DFT (r2SCAN) predicts that Cu2ScSn2 (I4/mmm, no. 139) has a DOS at EF with SOC of 0.27 per eV per atom. DFT (r2SCAN) gives LaNi2PSb (P4/nmm, no. 129) an average interband ε₂ between 800 and 2500 nm of 31. r2SCAN+rVV10 gives Cu2Ge3Te4 (C2/m) a splitting of the top two valence bands of 0.16 eV. hybrid DFT (HSE06) predicts that Cl6CrTlY (C2, no. 5) has a calculated minimum vertical gap between the valence and conduction bands of 3.30 eV and a calculated band gap with SOC of 3.28 eV. DFT (r2SCAN) predicts that As4Ca2IrRh3 (P-4m2, no. 115) has an unscreened Drude plasma energy of 3.72 eV, a lowest bare plasma energy over all polarisations of 1.59 eV, an energy of the lowest plasmon mode of 18.63 eV, a quasi-static Q_LSPR (−ε1/ε2) at 633 nm of 0.43, a solar absorptivity of the opaque material of 44 % and a light transmittance τv of a 10 nm layer of 37 %. r2SCAN+rVV10 gives C7H7N3O3 (Pmn21) an effective mass of electrons of 7.30 m_e. DFT (r2SCAN) gives Ba2Ge2Sn3 (C2/m, no. 12) a closest Ge–Ge contact distance of 2.47 Å, a first-neighbor distance r(Sn–Ge) of 2.75 Å and a first-neighbor distance r(Ba–Ge) of 3.47 Å. DFT (r2SCAN) predicts that Ru-99 Moessbauer spectrometry of Ge2RuTb2 (C2/m, no. 12) has a Ru isomer shift δ (vs. Ru metal) of -0.40 mm/s, a Ru quadrupole coupling constant of 0.39 mm/s, an EFG tensor eigenvalue Vzz for Ru of 5.01 ×10²¹ V/m² and an EFG asymmetry parameter η at the Ru site of 0.88. DFT (r2SCAN) gives MgScZn2 (Cmcm, no. 63) a formation energy per atom of -0.3 eV per atom. DFT (r2SCAN) predicts that NiRhSnY (F-43m, no. 216) has a first-neighbor distance r(Ni–Sn) of 2.83 Å, a first-neighbor distance r(Rh–Sn) of 2.83 Å and a first-neighbor distance r(Y–Ni) of 2.83 Å. DFT (r2SCAN) predicts that InMg2Rh4Sc (P4/mmm, no. 123) has a Sc 3d partial density of states at the Fermi level per eV per Sc atom of 0.25, a Rh 4d partial density of states at the Fermi level per eV per Rh atom of 0.42, an In 5s partial density of states at the Fermi level per eV per In atom of 0.035 and an In 5p partial density of states at the Fermi level per eV per In atom of 0.33. DFT (r2SCAN) predicts that Ca3Ga4Zn7 (C2/m, no. 12) has a plasma frequency ωp of 4.60 eV, an rms electron group velocity at EF of 7.00 ×10⁵ m/s, a ρ0λ product of 17.1 ×10⁻¹⁶ Ω m², a lowest plasma frequency ωp of 4.18 eV, a highest plasma frequency ωp in any direction of 5.21 eV and a product of resistivity and electron mean free path along the most favourable axis of 13.2 ×10⁻¹⁶ Ω m². DFT (r2SCAN) predicts that ScAl7 (Fm-3m) has an unscreened Drude plasma energy of 7.40 eV, an energy of the lowest plasmon mode of 15.73 eV, a quasi-static Q_LSPR (−ε1/ε2) at 633 nm of 0.82, a solar absorptivity of the opaque material of 22 %, a light transmittance τv of a 10 nm layer of 12 % and an average interband ε₂ between 800 and 2500 nm of 57. r2SCAN+rVV10 predicts that AuRbSe3U (Cmcm, no. 63) has a volume per atom of 28 Å³/atom. DFT (r2SCAN) gives RhSiZr2 (Amm2, no. 38) a volume-specific absorption cross-section σ_abs/V of a small sphere in H₂O (400–700 nm) of 14 μm²/μm³ and a volume-specific absorption cross-section σ_abs/V of a small sphere in H₂O (700–1350 nm) of 4.0 μm²/μm³. DFT (r2SCAN) gives FeSn4 (I4/mmm, no. 139) a compression modulus of 62 GPa. r2SCAN+U shifted to the HSE06 gap predicts that K2NiO6Te (R3, no. 146) has an optical absorption edge at 1 μm⁻¹ (direct transitions only) of 3.15 eV, a calculated absorption edge offset above Eg of 0.05 eV, an optical absorption edge at 10 μm⁻¹ (direct transitions only) of 3.31 eV, an absorption coefficient at 589 nm from direct transitions of 0.00 per μm and a limiting efficiency of a 0.5-micrometre-thick solar cell based on the direct absorption spectrum of 3.0 %. DFT (r2SCAN) predicts that CuO4Os (P2/c, no. 13) has a modulus of the Cu atomic spin moment with SO coupling of 0.27 μB, a modulus of the Os atomic spin moment with SO coupling of 0.46 μB and a net spin moment with SOC of 0.78 μB per formula unit. DFT (r2SCAN) predicts that CuIn3La3Rh2 (P-62m, no. 189) has a CIELAB lightness of 79, a redness (a*) of 0.00, a colour coordinate b* of 3 and a chroma C* of 3. DFT (r2SCAN) gives AuGdLa2O6 (P-1, no. 2) a ΔE to next VB (same spin) of 0.17 eV. DFT (r2SCAN) predicts that CaPt2Zn3 (P6/mmm, no. 191) has a real dielectric function ε1(633 nm) of -12 and an imaginary part of the relative permittivity at 633 nm of 11. DFT (r2SCAN) gives Ag4HgS7Si2 (Cc, no. 9) a B/G ratio of 3.66, a vl of 3.83 km s⁻¹, a transverse speed of sound of 1.71 km s⁻¹, a mean acoustic wave velocity of 1.93 km s⁻¹, a T_Debye of 206 K and a minimum phonon thermal conductivity of 0.52 W m-1 K-1. r2SCAN+rVV10 predicts that AtBr2Li3 (Cc, no. 9) has a first-neighbor distance r(Li–Br) of 2.51 Å and a first-neighbor distance r(Li–At) of 2.81 Å. r2SCAN+rVV10 predicts that BaPt2Se3 (P4_12_12, no. 92) has a m* of holes parallel to the (001) plane of 2.6 m_e and a mh* (∥ c) of 2.7 m_e. r2SCAN+rVV10 gives S4SiSr2 (Ama2, no. 40) a first-neighbor distance r(Si–S) of 2.13 Å and a first-neighbor distance r(Sr–S) of 2.83 Å. DFT (r2SCAN) gives In5La4Ru2 (P2/m, no. 10) a resistivity × MFP, worst axis of 28.0 ×10⁻¹⁶ Ω m². DFT (r2SCAN) gives RhSc3Y (Pmmn, no. 59) a volume per atom of 23 Å³/atom. r2SCAN+rVV10 predicts that Tl3CeCl7 (Cm) has a per-atom electron population of the occupied Tl(6s) states of 1.9, an occupied Tl 6s band centre relative to the VBM of -2.88 eV, a per-atom electron population of the occupied Tl(6p) states of 0.7, a per-atom electron population of the occupied Ce(5d) states of 1.9, a per-atom electron population of the occupied Ce(4f) states of 1.0 and an occupied Ce 4f band centre relative to the VBM of -1.25 eV. DFT (r2SCAN) predicts that MgNiPd2 (P4/mmm, no. 123) has a magnetic moment per atom of 0.0 μ_B/atom. r2SCAN+rVV10 gives Cl8CsH2Te (P-1, no. 2) a volume per atom of 26 Å³/atom. DFT (r2SCAN) predicts that CaIn12La3 (P4/mmm, no. 123) has a mean Bader atomic volume of calcium of 14.6 Å³, a mean Bader atomic volume of lanthanum of 23.8 Å³ and a mean Bader atomic volume of indium of 28.5 Å³. DFT (r2SCAN) gives Cu2GaLaO7Sr2 (Ima2, no. 46) an effective mass of electrons of 0.97 m_e.